Simulation summary

Q: What does GGA-PBEsol give for Ga2AlSb3 (C2221, No. 20)?
A: The cell parameter a is 6.127 Å, the b is 18.38 Å, the c is 6.127 Å, the density is 5.118 g/cm^3, the average nearest-neighbor distance ⟨d_NN⟩ is 2.649 Å and the separation of the closest pair of atoms is 2.645 Å.

Q: What does r2SCAN meta-GGA give for AlGaN2 (R-3m, No. 166)?
A: The cell parameter a is 2.920 Å and the c is 14.31 Å.

Task: estimate the GGA-PBEsol result for Ta3CN2 (Ama2, No. 40).
Answer: cell parameter a 5.818 Å, b 8.993 Å, c 5.254 Å, density 14.08 g/cm^3, average nearest-neighbor distance ⟨d_NN⟩ 2.083 Å and separation of the closest pair of atoms 2.034 Å

Q: What does GGA-PBE give for substitutional Se on the N site (site 2 of 4) in NbMoN2 (P3m1, No. 156) (Se doping level: 6.25%)?
A: The cell parameter a is 2.939 Å, the c is 11.65 Å, the average distance from the dopant site to its 6 nearest neighbors is 2.419 Å and the relative change in mean atomic volume is 4.324 %.

Q: What does GGA-PBE give for GaAlAsSb (P3m1, No. 156)?
A: The cell parameter a is 4.210 Å, the c is 6.951 Å, the density is 4.567 g/cm^3, the average nearest-neighbor distance ⟨d_NN⟩ is 2.544 Å and the average distance from As to its 4 nearest neighbors is 2.533 Å.

Q: What does GGA-PBE give for CoPdSi2 (P21/m, No. 11)?
A: The cell parameter a is 5.415 Å, the b is 3.288 Å, the c is 5.999 Å, the density is 6.889 g/cm^3, the average nearest-neighbor distance ⟨d_NN⟩ is 2.328 Å and the angle between the a and c axes of the conventional cell is 90.97 deg.

Q: What does r2SCAN meta-GGA give for substitutional Zn on the Al site (site 2 of 2) in Cu15Al4 (P4/mmm, No. 123) (Zn doping level: 25%)?
A: The cell parameter a is 3.614 Å, the c is 17.85 Å, the average distance from the dopant site to its 12 nearest neighbors is 2.570 Å and the relative change in mean atomic volume is -0.279 %.

Q: What does GGA-PBEsol give for Pd2Si (P-62m)?
A: The cell parameter a is 6.467 Å and the c is 3.450 Å.
Measurements on Pd2Si (P-62m) find a = 6.496, c = 3.433 Å (Fe2P type).

Task: estimate the GGA-PBEsol result for substitutional Ge on the As site in Ca2AsH (P4/mmm, No. 123) (1 out of 8).
Answer: cell parameter a 4.740 Å, c 3.791 Å, average distance from the dopant site to its 8 nearest neighbors 3.037 Å and relative change in mean atomic volume 0.285 %

Task: estimate the GGA-PBE result for substitutional C on the N site (site 1 of 4) in Ga5AlN4P2 (Cm, No. 8) (C doping level: 12.5%).
Answer: cell parameter a 12.87 Å, b 3.331 Å, c 8.279 Å, average distance from the dopant site to its 4 nearest neighbors 2.012 Å and relative change in mean atomic volume 0.020 %

Task: estimate the GGA-PBEsol result for substitutional Cd on the In site in Cu2InGaO4 (P-3m1, No. 164) (1 out of 4).
Answer: cell parameter a 3.136 Å, c 11.57 Å, average distance from the dopant site to its 6 nearest neighbors 2.231 Å and relative change in mean atomic volume 0.216 %

Q: What does GGA-PBE give for Cu substituting for Al in Al3Zn (Pm-3m) (1 in 24)?
A: The cell parameter a is 4.008 Å, the average distance from the dopant site to its 12 nearest neighbors is 2.792 Å and the relative change in mean atomic volume is -1.221 %.

Task: estimate the GGA-PBEsol result for Sn (P63/mmc).
Answer: cell parameter a 4.618 Å and c 15.12 Å

Q: What does GGA-PBEsol give for a sheet of BiSbTe3?
A: The cell parameter a is 4.289 Å, the b is 7.434 Å, the average nearest-neighbor distance ⟨d_NN⟩ is 3.035 Å, the out-of-plane distance between the outermost atoms is 7.420 Å and the average distance from Bi to its 6 nearest neighbors is 3.128 Å.

Q: What does GGA-PBEsol give for Al substituting for Si in SiGe (Pmma) (under -1.2% of biaxial strain in the (100) plane ({110} on the underlying cubic axes), 1 in 16)?
A: The cell parameter a is 3.972 Å, the b is 3.888 Å, the c is 5.485 Å, the average distance from the dopant site to its 4 nearest neighbors is 2.430 Å and the relative change in mean atomic volume is 0.554 %.

Q: What does GGA-PBEsol give for a (110) film of GaN (about 10 Å thick)?
A: The cell parameter a is 3.181 Å, the b is 4.498 Å, the average nearest-neighbor distance ⟨d_NN⟩ is 1.904 Å and the out-of-plane distance between the outermost atoms is 8.017 Å.